Simulation summary

Ag₂SeSnTe₂ (100) [No. 36] by r²SCAN+rVV10 → surface energy 0.25 J/m2
As₃Pd₃Sr₂ [No. 71] by r²SCAN → net moment 0.00 μB/atom
N₄Ta₃Zr [No. 221], wavelength: 633, thickness: 10 by PBEsol → mean absorption of a small sphere in water from 400 to 700 nm 15.6 μm² per μm³, mean absorption of a small sphere in water from 700 to 1350 nm 0.53 μm² per μm³, mean ε2 of the transitions between bands from 800 to 2500 nm 14.1
Mg₂Ni₂O₉Ta₂ [No. 165] by Boltzmann equation in r²SCAN+U → share of the lattice thermal conductivity that is tunnelling between modes at 300 K by the Boltzmann equation in r2SCAN+U 5.44 %, mean width of the phonons, as a share of their frequency, at 300 K by the Boltzmann equation in r2SCAN+U 1.90 %
Mg2In2S5 [P-3m1] by MPB, on r²SCAN+rVV10 with the gap of HSE06 → least pitch of two waveguides at 1550 nm 1736 nm
Sc2GeTe4 [C2/m], temperature: 300 by Boltzmann equation in PET-MAD, on a structure that the potential relaxed and DFT didn't → mean width of the phonons, as a share of their frequency, at 300 K by the Boltzmann equation in a learned potential 26.55 %
inverse spinel Mg₂O₄Sn [No. 74] by HSE06 → calculated least direct gap 4.53 eV, calculated band gap with spin-orbit coupling 4.53 eV, density 4.77 g/cm³, energy above competing phases 10 meV/atom; vs lab value: Mg2O4Sn (Fd-3m): density = 4.74 g/cm³
B2 PdBe [Pm-3m] by phonons alone in r²SCAN, at 300 K → mean free path of electrons at 300 K in r2SCAN, with any correction for spin-orbit coupling 11.8 nm, phonon-limited resistivity at 300 K 10.09 μΩ cm
Hf3ZrN2 [C2/m] by r²SCAN → phonon-limited resistivity at 300 K along the best direction in r2SCAN 52.86 μΩ cm
STe₄Zn₅ [No. 82], temperature: 300 by Boltzmann equation in r²SCAN → mean lattice thermal conductivity at 300 K by the Boltzmann equation in r2SCAN 9.87 W/(m K), lattice thermal conductivity in its worst direction at 300 K by the Boltzmann equation in r2SCAN 9.40 W/(m K), ratio of the best direction's lattice thermal conductivity to the worst's at 300 K by the Boltzmann equation in r2SCAN 1.08, mean width of the phonons, as a share of their frequency, at 300 K by the Boltzmann equation in r2SCAN 1.16 %, share of the lattice thermal conductivity that is tunnelling between modes at 300 K by the Boltzmann equation in r2SCAN 0.86 %
AlCsO₂ [No. 227] by r²SCAN0 → calculated band gap 7.57 eV
orthorhombic BMo by r²SCAN, with independent particles → film's extinction coefficient k at 365 nm 2.15, film's refractive index n at 365 nm 2.76
BaIn₄Se₇ [No. 31] by Boltzmann equation in r²SCAN+rVV10 → share of the lattice thermal conductivity that is tunnelling between modes at 300 K by the Boltzmann equation in r2SCAN 31.80 %, ratio of the best direction's lattice thermal conductivity to the worst's at 300 K by the Boltzmann equation in r2SCAN 1.36, lattice thermal conductivity in its worst direction at 300 K by the Boltzmann equation in r2SCAN 0.34 W/(m K), mean width of the phonons, as a share of their frequency, at 300 K by the Boltzmann equation in r2SCAN 3.63 %, mean lattice thermal conductivity at 300 K by the Boltzmann equation in r2SCAN 0.42 W/(m K)
As₄Cd₂SiSn [No. 82] by HSE06 with spin-orbit coupling where it matters, over all directions → mean electron mass 0.07 m_e
CuSi₂Zr₂ (101̄) [No. 12] by r²SCAN → work function 3.81 eV
Al₂CuS₄ [No. 227] by HSE06 → calculated band gap 0.00 eV